Calculated properties

Q: What does a mean-field microkinetic model on r2SCAN+rVV10//rev-vdW-DF2 (worse than guessing on published processes) give for thermal ALD of Mo on Mo(111) from Mo(PhEt)2, then N2H4 (doses: 10 Pa for 2 s then 100 Pa for 10 s, with 5 s purges, PhEt: ethylbenzene) (remark: this model missed its lab check; the precursor already loosens a ligand as it lands; the model has no sink for the precursor's carbon, so any that stays limits growth; saturation is unsure, as dense layers rebuild the surface; no growth of Mo, with solid MoN favoured; that may be false, as this functional puts deposition too far uphill; not yet steady; a gap in growth may be false, as a full layer can jam in the model)?
A: The net Mo growth per cycle (200 °C) is 0.012 atoms/nm².